Simulation summary

[DFT-HSE06] an adatom of Au on free-standing monolayer WSe2 (2H) under 4% biaxial tension (remark: not checked against measurements): uncharged-defect formation energy (μ_Au from bulk fcc Au) = 2.48 eV